DFT results

At the r²SCAN+rVV10 level, HfCp2Me2 adsorbed on amorphous SiO2 with 4.1 OH per nm² (coverage 0.69 per nm², intact) (remark: this method missed its lab check; one small patch, and a learned potential made the glass; the surface is metastable, as it has a lower form) shows an adsorption energy (negative if bound) of -1.18 eV.

At the LAK on r²SCAN geometries level, an O atom (bonded to 1 In and 2 Ga; 2.30 Å from the defect) at interstitial H (charge -1; as a hydroxyl; nearest metals Ga at 2.4 Å, Ga at 2.5 Å, Zn at 2.8 Å, Ga at 2.9 Å and Ga at 3.1 Å) in amorphous InGaZnO4 (remark: such values missed their lab check; a learned potential made the glass; metals trap two of the electrons, and in HSE06 such forms are almost never as stable as charge +1) shows a C_Q(¹⁷O) of 4.09 MHz.